CdSiN2 (space group R3m), at 16 GPa by GGA-PBE => cell parameter a 3.047 Å, lattice constant c 17.01 Å, density ρ 6.139 g/cm^3, mean nearest-neighbour (NN) spacing 1.806 Å, shortest N–neighbor distance in the first coordination shell 1.609 Å, longest N bond length in the first coordination shell 1.871 Å
WZrTe8 (space group P422) by GGA-PBEsol => cell parameter a 6.478 Å, lattice constant c 6.881 Å, density ρ 7.452 g/cm^3, mean nearest-neighbour (NN) spacing 2.840 Å, shortest Zr–neighbor distance in the first coordination shell 2.944 Å, longest Zr bond length in the first coordination shell 2.944 Å